HfSnGe2O8 (Imm2)
functional: MACE-MPA-0 (machine-learned potential)
bulk elastic modulus: 185 GPa

Ag3PSe4 (Pmn2_1, orthorhombic), substitutional Ge impurity at the P site (Ge_{P}), 1 out of 4
functional: DFT-HSE06
remark: doubtful: it includes the strain energy of another functional's geometry
energy of substitution: 0.1 eV

As2Ga3InP2 (Cm, monoclinic), (010) face, 10.0 Å thick
functional: DFT-r2SCAN
surface energy per unit area: 0.7 J/m2

Cd2MgSSe2 (Cmc2_1, orthorhombic), (100) face, 18.9 Å thick
functional: DFT-r2SCAN
surface energy per unit area: 0.4 J/m2

cadmium silicon diphosphide chalcopyrite, substitutional Be impurity at the Cd site (Be_{Cd}), 1 out of 8
functional: DFT-PBEsol
lattice constant a: 5.570 Å
c: 10.50 Å
average distance from the impurity site to the 4 nearest atoms: 2.285 Å
lattice volume change on a per-atom basis: -2.644 %

CoV8 (I4/mmm, tetragonal), (110) face, 18.5 Å thick
functional: DFT-HSE06
N(E) within ~0.2 eV of EF: 0.736 states/eV per atom

BiCeOS2 (P4/nmm, tetragonal)
functional: DFT-PBEsol
N(E) within ~0.2 eV of EF: 1.857 states/eV per atom
spin polarization around the Fermi energy: 84.66 %
highest spin moment of any atom: 0.619 μB

BaCa4Sr2 (P3m1, trigonal), neutral Sr antisite on the Ba site (Sr_{Ba}), pure-element reservoirs, 28-atom supercell
functional: DFT-HSE06
remark: doubtful: it includes the strain energy of another functional's geometry
formation energy: -0.1 eV

Li2NbO3 (C2/m, monoclinic)
functional: DFT-PBEsol
formation energy: -2.4 eV per atom

CdSn4Te5 (I4)
functional: HISS
computed electronic band gap: 0.0 eV

Ni2AuCuSn4 (P-3m1), Cd substituting for Sn (next to 3 Cu and 3 Ni), 1 in 16
functional: DFT-PBEsol
energy of substitution: 0.7 eV

CSc3Si (Pm-3m, cubic), neutral C antisite on the Si site (C_{Si}), pure-element reservoirs, 35-atom supercell
functional: N12
remark: doubtful: it includes the strain energy of another functional's geometry
formation energy: 4.8 eV